Calculated properties

rock-salt ScS in Fm-3m, Bi substituting for Sc, 1 in 27 by GGA-PBEsol -> density of states within about 0.4 eV of the Fermi level 0.457 states/eV per atom
Cs$_{2}$CaCdI$_{6}$ (cesium calcium cadmium iodide) in #164, (10$\bar{1}$0)-oriented surface, slab thickness = 21.4 Å by r2SCAN+D4 -> surface energy 0.11 J/m²
BaGa$_{2}$Se$_{4}$ (barium gallium selenide) in #66, I dopant on a Se site (site 1 of 2), 1 in every 16 substituted by r2SCAN+D3(BJ) (remark: doubtful: it includes the strain energy of another functional's geometry) -> substitution energy 1.52 eV
RbLiRhF$_{6}$ (rubidium lithium rhodium fluoride) in #149 by SevenNet-0+D3(BJ) (machine-learned potential) -> shear modulus (Hill average) 10.95 GPa, Young's modulus (Hill average) 29.17 GPa, elastic constant C11 44.10 GPa, elastic constant C12 24.36 GPa, elastic constant C13 20.00 GPa, elastic constant C33 43.18 GPa
intermetallic FeCo$_{2}$Pt$_{5}$Ni$_{2}$ in #123 by r²SCAN -> density of states within about 0.4 eV of the Fermi level 0.869 states/eV per atom, spin polarisation near the Fermi level -60.14 %, largest spin moment on one atom 3.263 μB
La$_{3}$Ga$_{4}$Cl (lanthanum gallium chloride) in #140, F dopant on a Cl site, 1 in every 4 substituted by r²SCAN -> lattice constant a 8.177 Å, lattice constant c 11.31 Å, mean distance from the doped site to its 6 nearest neighbours 2.906 Å, change in volume per atom -1.461 %
intermetallic RuCo$_{2}$NiAl$_{4}$ in #5, Mn dopant on a Ru site, 1 in every 4 substituted by r2SCAN+rVV10 -> density of states within about 0.4 eV of the Fermi level 0.321 states/eV per atom, spin polarisation near the Fermi level 24.67 %, net spin moment of the cell 7.168 μB, largest spin moment on one atom 3.210 μB
PbO$_{2}$ (lead oxide), slab cut parallel to the (010) plane, about 15 Å thick, with sulfur in place of the outermost oxygen by BEEF-vdW -> density of states within about 0.2 eV of the Fermi level 0.126 states/eV per atom
LaRhGe$_{2}$ (lanthanum rhodium germanide) in #63, neutral missing La atom, vs. pure elements, 32 atoms/cell by GGA-PBEsol -> formation energy 4.75 eV
Y$_{2}$N (yttrium nitride) in #166 by GGA-PBEsol -> density of states within about 0.2 eV of the Fermi level 0.891 states/eV per atom, mean Fermi velocity 2.751 10⁵ m/s
Nb$_{3}$Ni$_{5}$Sb$_{5}$ (niobium nickel antimonide) in #5 by LDA -> mean electron effective mass 0.75 electron masses
hexagonal InGaO3 in P63/mmc, Sc substituting for Ga, 1 in 6 by GW (G0W0@HSE06) -> calculated widest gap near the Fermi level 4.094 eV, calculated gap between filled and empty levels 4.094 eV [experiment: undoped InGaO3 (β-Ga2O3 type, C2/m): band gap = 3.3 eV (approximate)]
monoclinic Br4Cl2RuTl2 in C2/m, (110) face, 22.6 Å slab by HSE06 (remark: doubtful: this k-mesh is coarse for a metal) -> ionization potential 6.73 eV
intermetallic Ta$_{2}$Fe$_{3}$Ga in #194 by r²SCAN -> formation energy -0.20 eV per atom
intermetallic PdNi$_{6}$ in #166, (11$\bar{2}$0)-oriented surface, slab thickness = 6.3 Å by LDA -> net magnetic moment 0.65 μB per atom
intermetallic ZrPdIn$_{2}$ in #63, (001)-oriented surface, slab thickness = 6.9 Å by PBEsol+DMFT -> calculated band gap 0.00 eV
Sr2FeReO6 in I4/m by GGA-PBEsol (remark: doubtful) -> density of states within about 0.4 eV of the Fermi level 0.331 states/eV per atom, spin polarisation near the Fermi level -64.32 %, largest spin moment on one atom 3.526 μB
intermetallic BaSrMg$_{2}$Bi$_{4}$ in #107, (100)-oriented surface, slab thickness = 9.3 Å by SOGGA (remark: doubtful: it includes the strain energy of another functional's geometry) -> surface energy 0.63 J/m²
CuSn2, (001) film, about 12 Å thick by GGA-PBEsol -> work function 4.46 eV
PdPt$_{2}$NiS$_{8}$ (palladium platinum nickel sulfide) in #12 by N12 (remark: doubtful: it includes the strain energy of another functional's geometry) -> energy of mixing from Pt3NiS8 and Pd3NiS8 in the R-3m structure -0.37 meV/atom
intermetallic Hf$_{3}$TiZn in #63 by r²SCAN -> density of states within about 0.4 eV of the Fermi level 1.010 states/eV per atom, energy of mixing from Ti4Zn and Hf4Zn in the I4/mmm structure 20.02 meV/atom
In$_{7}$P$_{6}$As in #44 by HSE06 -> calculated widest gap near the Fermi level 1.174 eV, calculated gap between filled and empty levels 1.174 eV
Ti2Ir2Co2ZnGa in P-4m2, Li substituting for Zn, 1 in 4 by r²SCAN -> density of states within about 0.4 eV of the Fermi level 0.349 states/eV per atom, spin polarisation near the Fermi level 44.84 %, net spin moment of the cell 3.686 μB, largest spin moment on one atom 1.045 μB
CaRhSb$_{2}$ (calcium rhodium antimonide) in #129, (100)-oriented surface, slab thickness = 6.5 Å by BLYP (remark: doubtful) -> density of states within about 0.2 eV of the Fermi level 0.887 states/eV per atom
NbW$_{3}$Se$_{8}$ (niobium tungsten selenide) in #44, Sb dopant on a W site (site 1 of 2), 1 in every 6 substituted by r2SCAN-L (remark: doubtful: it includes the strain energy of another functional's geometry) -> substitution energy 3.31 eV
GaAl$_{3}$N$_{2}$As$_{2}$ in #6, Sn dopant on an Al site (site 1 of 3), 1 in every 12 substituted by WC -> density of states within about 0.4 eV of the Fermi level 0.104 states/eV per atom
Sc$_{3}$CAs in #63, neutral missing As atom, supercell of 30 atoms by rMS-RPBEl -> density of states within about 0.4 eV of the Fermi level 0.758 states/eV per atom
TlFeS$_{2}$ (thallium iron sulfide) in #12, (100)-oriented surface, slab thickness = 5.0 Å by r²SCAN -> calculated band gap 0.00 eV
intermetallic Sc$_{3}$Zr in #123 by LDA -> density of states within about 0.2 eV of the Fermi level 1.631 states/eV per atom, mean Fermi velocity 2.169 10⁵ m/s
intermetallic TaW$_{5}$ in #12 by r²SCAN -> density of states within about 0.4 eV of the Fermi level 0.380 states/eV per atom
intermetallic Ta$_{2}$W$_{2}$Mo in #166 by GGA-PBEsol (remark: without LO-TO splitting) -> highest zone-center phonon frequency 227 cm⁻¹
intermetallic La$_{2}$Zn$_{3}$Ga$_{2}$ in #12 by LDA -> formation energy -0.47 eV per atom